Computed values

one-shot HSE06 on r²SCAN+rVV10 orbitals and geometries run on a free-standing (101) film of 4 cation layers cut from rutile (P42/mnm) TiO2, bare (remark: not checked against measurements; these methods wrongly put other TiO2 phases below rutile) finished: relative energy E_rel (bulk P42/mnm rutile = 0) = 420.0 meV per cation